Computed values

Within LDA, the (001) facet of Pt6 Rh2 Ru1 (space group C2/m, no. 12) (slab thickness = 7.8 Å) (remark: doubtful: it includes the strain energy of another functional's geometry) is found to have a surface energy σ of 2.9 J/m².
Within r²SCAN, the (100) facet of Cu2 Sc2 Zn1 (space group P4/mbm, no. 127) (slab thickness = 10.5 Å) is found to have a surface energy σ of 1.5 J/m².
The (001) facet of In2 Ni1 Y1 (space group Cmcm, no. 63) (slab thickness = 10.9 Å) was studied in mBEEF (remark: doubtful: it includes the strain energy of another functional's geometry), where its surface energy σ equals 1.4 J/m².
The (110) facet of Pt1 Rh2 Ru1 (space group P4mm, no. 99) (slab thickness = 7.6 Å) was studied in GGA-PBEsol, where its surface energy σ equals 2.8 J/m².